[HSE06 hybrid DFT] C in Fd-3m, #227, interstitial germanium (Ge_i) diffusion, path: the lowest for long-range travel, charge 0 (remark: a change of spin could lower the barrier; the same calculation in r2SCAN missed its lab check): ΔV_m (> 0 if the migration barrier rises under compression) = 1.1 Å³, strain derivative of the migration barrier for biaxial strain in the (001) plane (tensile positive), minimum over orientations = -376 meV/%, highest slope of migration energy vs. tensile biaxial strain in the (001) plane among hop orientations = 234 meV/%, minimum strain derivative of the migration barrier over orientations, uniaxial stress along [110] (tensile strain positive) = -358 meV/%, upper limit over orientations of the slope of hopping barrier versus tensile strain, uniaxial loading along [110] = 314 meV/%
[DFT-LDA] Zn+Zr co-substituted rocksalt AlN (cation-site fractions: 8.33% Zn, 8.33% Zr), zero stress, one Al40Zn4Zr4N48 special quasirandom structure (SQS) (remark: not checked against measurements): cell length a = 4.099 Å
[r²SCAN on r²SCAN+rVV10 geometries] Ru(0001) with 1 ML of H in fcc sites, N atom (bonded to H, and to 3 Ru of the surface) of intact adsorbed NH, areal coverage of 0.99 per square nanometer (remark: at best metastable, as a reacted form is lower; a bond of the surface opens): ground-state QTAIM charge of N = -1.02 e, final-state Bader charge of N, including the core-hole charge = -1.11 e, gain in QTAIM electron population of the adsorbate due to the core hole (exaggerates the charge transfer) = 0.90
[harmonic transition-state theory on r²SCAN+rVV10//rev-vdW-DF2] CCCC* → CCC* + C* step on silicon-terminated C54-TiSi2(111) (remark: the same calculation in rev-vdW-DF2 missed its lab check on barriers; the surface itself rearranges): log10 of the forward rate coefficient in s⁻¹ at 200 °C = 1.7, log10 of the forward rate coefficient in s⁻¹ at 300 °C = 3.7, log10 of the forward rate coefficient in s⁻¹ at 400 °C = 5.2, lg(k_rev/s⁻¹) at 300 °C, site-normalised, unit coverages = -0.8
[r²SCAN+rVV10] AbC AcB-stacked antiparallel bilayer SnS2, bottom-up stacking notation, uppercase anions, clamped-ion calculation with symmetric dual-gate doping and 300 K carriers, vacuum potentials extrapolated to the plane halfway between the outermost atoms and taken as top minus bottom (remark: this method missed its lab check): potential jump when doped with 3×10¹³ h⁺/cm² = 1.0 mV, potential jump when doped with 1×10¹³ h⁺/cm² = 2.8 mV, potential jump when doped with 0.3×10¹³ h⁺/cm² = 5.1 mV, electrostatic potential step without doping = 7.2 mV, potential jump when doped with 0.3×10¹³ e⁻/cm² = 0.9 mV, potential jump when doped with 1×10¹³ e⁻/cm² = -9.0 mV
[DFT (PBEsol)] Ru2Al3 in I4/mmm, randomly placed Ru vacancies, 12.0 per 100 lattice sites, or 30% of the Ru sites: smallest nearest-neighbour separation between ruthenium atoms = 2.83 Å, shortest Ru–Al distance = 2.40 Å, smallest nearest-neighbour separation between aluminum atoms = 2.56 Å
[r2SCAN meta-GGA] rearranged form of amorphous SiO2 with OH, then modified (added HF: 0.7 per nm²), recoil ejection of F from the surface, F coordinated to 1 Si of the surface, topmost atom 1.47 Å higher, F kicked straight out along the normal, lateral cell area 1.45 nm², 0 K (remark: a learned potential made the glass): F–Si distance (bond to the surface, before recoil) = 1.59 Å, Bader charge on the kicked F atom before the kick = -0.84 e, mean partial charge from Bader analysis on the silicon attached to it before momentum transfer = 3.24 e
[ωB97X-D3(BJ)] gaseous Hhfac⁺, doublet, cation of: hexafluoroacetylacetone (enol): Hirshfeld charge of the O atom with no attached H = -0.10 e, lowest Hirshfeld spin population on a single F atom = 0.00, highest Hirshfeld-partitioned spin population at a single F center = 0.01, lowest Hirshfeld spin population on one C atom that bears no H = 0.00, highest Hirshfeld spin population on one C atom that bears no H = 0.09, Hirshfeld spin population on the OH group = 0.17
[r²SCAN-D4//ωB97X-D3(BJ)] gaseous AsEt, name: ethylarsenic (remark: not checked against measurements): vertical ionization potential = 8.66 eV, vertical electron affinity (VEA) = 0.72 eV, AEA = 0.79 eV, VDE (anion) = 0.77 eV
[PBEsol on HSE06 geometries] bixbyite In2O3, Va_In–Mg_In center, charge 0, spin 1, on the In site with 6 O at a mean 2.18 Å and the In site with 6 O at a mean 2.19 Å, about C1 symmetry, nucleus: O with 1 O at 1.21 Å, with the most spin: ¹⁷O isotropic hyperfine coupling constant = -16.8 MHz, anisotropic ¹⁷O hyperfine coupling constant b (A∥ = a + 2b) = 39.6 MHz, ¹⁷O quadrupole coupling constant = -9.34 MHz, net spin within the atom's Voronoi cell = 0.883 electrons
[ωB97M-V/SMD//B3LYP-D4] aqueous oxidation of the Si-C bond of Si(OSiH3)3-CH3 (a cluster model of a low-k organosilicate) by peracetic acid, stepwise oxidative pathway, 1 M etchant, 3 added explicit waters (remark: this method missed its lab check; probably too high, as this functional overestimates saddles with a long O-O bond): Gibbs free energy of activation ΔG‡ at 25 °C for the greatest climb from the reactants or any previously reached minimum = 169.8 kJ mol⁻¹, base-10 logarithm of the per-bond Eyring rate in s⁻¹ at 25 °C and an etchant concentration of 1 mol L⁻¹ = -17.0, log_10 of the per-bond second-order Eyring rate constant (M⁻¹ s⁻¹) at 25 °C in the dilute limit = -17.0
[B2GP-PLYP-D3(BJ)//ωB97X-D3(BJ)] dissociative electron ionisation of an isolated BCl(PH3) molecule into B(PH3)⁺, atomic chlorine and 2 outgoing electrons (remark: not checked against measurements; a ground state's spin is unsure; the neutral has a lower form): reaction threshold energy from thermochemistry at 0 K = 11.56 eV
[rev-vdW-DF2//r²SCAN+rVV10] Mo(C6H6)2 adsorbed on the hydroxylated monoclinic ZrO2 (-111) surface (4.5 bridging OH/nm²), associative (non-dissociative) adsorption at 0.75 nm⁻² (remark: not checked against measurements): ΔE_ads (negative means binding) = -0.74 eV
[ωB97M-V//ωB97X-D3(BJ)] gaseous ReO2Cl3, name: trichlorodioxorhenium: energy change on structural relaxation of the cation after vertical ionization = -0.64 eV, anion energy change on optimisation from the neutral molecule's geometry = -0.42 eV
[DFT (PBEsol)] Σ53 (720)[001] symmetric tilt grain boundary in fcc Rh (remark: the same calculation in r2SCAN missed its lab check): grain boundary energy per unit area = 1.851 J/m2
[r2SCAN meta-GGA] amorphous InGaZnO4 with a low mass density of 5.53 g cm⁻³, In atom (neighbours O at 2.09, 2.15, 2.17, 2.19, 2.20 and 2.49 Å; nearest metal In at 3.25 Å; 2.77 Å from the defect) at interstitial H (charge +1; as a hydroxyl; nearest metals In at 2.6 Å, Zn at 2.7 Å, In at 2.8 Å, Ga at 3.0 Å and In at 3.1 Å) (remark: such values missed their lab check, which had only other elements; a learned potential made the glass; the sign means little, as η is near 1): ¹¹⁵In C_Q = -199 MHz, quadrupole asymmetry parameter η = 0.99
[HISS] 4H-SiC, S_Si defect, Si_k site, net magnetic moment 1 μB when the charge is -1 and 0 μB when it is -2 (remark: this method missed its lab check): (-/2-) thermodynamic transition level above the valence band edge = 3.44 eV, (-/2-) thermodynamic transition level below the conduction band edge = 0.25 eV
[optB86b-vdW] R-type BN bilayer whose stacking order changes from Ab Bc to Ab Ca as one layer slides over the other, under -2% biaxial strain, stacking listed bottom to top, anions in uppercase (remark: the same calculation in r2SCAN+rVV10 missed its lab check; sensitive to the choice of valence shells): Frenkel–Kontorova soliton width for a shear wall = 6.98 nm
[r2SCAN meta-GGA] polar Pca2₁ ZrO2 containing Sb on 12.5% of cation sites together with compensating O-site vacancies on 3.12% of O sites, fully relaxed, one Zr28Sb4O62 special quasirandom structure (SQS), single-domain, x_1 along the long axis and x_3 along P, with P referenced to fluorite (remark: not checked against measurements): stiffness tensor element c11 = 247 GPa, stiffness tensor element c22 = 271 GPa, stiffness tensor element c33 = 249 GPa, stiffness tensor element c23 = 57 GPa, stiffness tensor element c13 = 81 GPa, stiffness tensor element c12 = 109 GPa
[r²SCAN+rVV10] amorphous SiBCN (hydrogen content 8 at.%, cell composition Si28B24N54C8H10), one Ne atom, at the diffusion bottleneck of one supercell, ring containing 8 Si, 3 B and 11 N, centred 1.97 Å from the nearest atom of the undistorted network, closest approach Ne···H 2.06 Å (remark: the glass is a bond-switching model): jump length across the barrier = 5.3 Å, maximum net displacement of a glass atom in the jump over the barrier = 0.1 Å, migration energy E_m for that individual jump from its shallower side, computed with coarser settings = 0.47 eV, hopping barrier for that one jump from its deeper minimum, using coarser settings = 0.54 eV
[PBEsol on rescaled r²SCAN geometries (VASP)] Au in Fm-3m, #225, Au vacancy at the intrinsic (111) stacking fault (remark: not checked against measurements): ΔE_seg (site adjacent to the fault plane, nearest position, negative = segregation favored) = 0.077 eV, minimum segregation energy among sites near the fault, negative if attractive = 0.018 eV
[r²SCAN+rVV10] HfI4 on mono-H-terminated Si(100)-(2×1), both dimer atoms carrying one H each, associative (non-dissociative) adsorption at 0.85 nm⁻²: d_min(Hf_ads···H_surf), nonbonded = 3.06 Å, largest change in hafnium-iodine bond length on adsorption = 0.009 Å
[LC-ωPBE-D3(BJ)/SMD//B3LYP-D4] HF + SiH2(OH)(SiH2PH2) reaction yielding SiH2F(OH) + SiH3(PH2) in water, solutes in molecular (undissociated) form, 1 M in pure water, implicit solvation only (remark: checked against only a few measurements; the continuum hydrates HF too weakly): ΔG_rxn at 25 °C = -133.4 kJ mol⁻¹
[binary-encounter-Bethe (BEB) theory on Hartree-Fock orbitals with an ωB97M-V threshold] gaseous AlMe2(NEtMe), name: (ethylmethylamido)dimethylaluminium (remark: not checked against measurements): total cross section for ionization by electron impact at 10 eV = 0.378 Å², total cross section for ionization by electron impact at 12 eV = 0.936 Å², total cross section for ionization by electron impact at 15 eV = 2.53 Å², total cross section for ionization by electron impact at 20 eV = 6.98 Å², total cross section for ionization by electron impact at 30 eV = 13.3 Å², total cross section for ionization by electron impact at 50 eV = 18.4 Å²